First-principles data

With hybrid DFT (HSE06), we obtain for Ga8Ti7RuO28 (P1) a volume of 12.6 Å³/atom.
Calculations on the Sc-Al compound Sc9Al (P-6m2) with DFT (r2SCAN) (remark: the magnetic order is undecided) yield a largest atomic moment of 0.45 μB, a magnetisation of 0.29 T, a size of the spin polarisation at Fermi level of 9 % and a lead of parallel spins over the best other order of 0.0 meV per magnetic atom.